{"compound": "atomic Br adsorbed on Si-terminated ZrSi2(021) (axes c < a < b)", "method": "RPBE//rev-vdW-DF2", "remark": "the same calculation in rev-vdW-DF2 missed its lab check", "adsorption energy (negative if bound) [eV]": -2.93, "formation energy (against HBr(g) and H2(g)) [eV]": -1.34}
{"compound": "SiMe3(NHSiMe3) adsorbed on Si(100)-(2×1), with one H on each dimer atom", "system": "0.85 intact molecules per nm²", "method": "ωB97M-V//r2SCAN+rVV10", "remark": "not checked against measurements", "adsorption energy (negative if bound) [eV]": -0.60}
{"compound": "O3/a-SiO2 (dried surface, strained exposed Si, 1.4 free OH nm⁻²)", "system": "0.69 intact molecules per nm²", "method": "RPBE-D3//r2SCAN+rVV10", "remark": "the same calculation in r2SCAN+rVV10 missed its lab check; one small patch, and a learned potential made the glass; the surface is metastable, as it has a lower form", "adsorption energy (negative if bound) [eV]": -0.43}
{"compound": "adsorbed CH4 on a fluorinated monoclinic ZrO2 (-111) surface carrying 18.0 F atoms per nm²", "system": "0.75 intact molecules per nm²", "method": "RPBE-D3//r2SCAN+rVV10", "remark": "not checked against measurements; the surface is metastable, as it has a lower form", "adsorption energy (negative if bound) [eV]": -0.17}